{"formula": "alpha-Al2O3", "sg": "R-3c", "case": "Cl on O's site next to N on O's site, charge +1, spin 1/2, about C1 symmetry, nucleus: Al with 5 O at 1.85 to 2.00 Å and 1 N at 1.91 Å, 1.91 Å from the atom with the most spin", "xc": "r²SCAN on HSE06 geometries", "²⁷Al C_Q [MHz]": -5.50, "net spin within the atom's Voronoi cell [electrons]": 0.001}
{"formula": "wurtzite AlN", "case": "Sc-Ti pair (Sc_Al–Ti_Al), charge -1, spin 1, about Cs symmetry, nucleus: Al with 4 N at 1.81 to 1.91 Å, 3.18 Å from the atom with the most spin, mean of 2 alike", "xc": "PBEsol on HSE06 geometries", "²⁷Al C_Q [MHz]": -3.70, "net spin within the atom's Voronoi cell [electrons]": 0.012}